1. amorphous Si<sub>3</sub>N<sub>4</sub> film surface (4.3 NH<sub>2</sub>/nm² and 4.3 NH/nm²) against amorphous SiO<sub>2</sub> film surface (4.1 OH/nm²), initial uptake of tricarbonyl(trimethylenemethane)ruthenium after the inhibitor butanal (100 Pa; a layer with a one-molecule gap in each cell wherever it stays), gas-phase precursor at a pressure of 10 Pa: transition-state theory on optB88-vdW//r2SCAN+rVV10 (no better than guessing on published processes) (remark: r2SCAN+rVV10 missed its lab check on sticking probabilities; first steps on ideal surfaces, not a film's selectivity; one patch of a glass that a learned potential made; the limits are for a further step that takes 1 s or no time; the reference surface relaxed to a lower form; the slab has a lower form; this approach missed its lab check on selectivity) lower limit of log10 of the uptake rate on Si3N4 over that on SiO2 (150 °C) -7.1, lower limit of log10 of the uptake rate on Si3N4 over that on SiO2 (250 °C) -7.1, lower limit of log10 of the uptake rate on Si3N4 over that on SiO2 (350 °C) -5.7, upper limit of log10 of the uptake rate on Si3N4 over that on SiO2 (150 °C) -2.3, upper limit of log10 of the uptake rate on Si3N4 over that on SiO2 (250 °C) 0.5, upper limit of log10 of the uptake rate on Si3N4 over that on SiO2 (350 °C) 2.6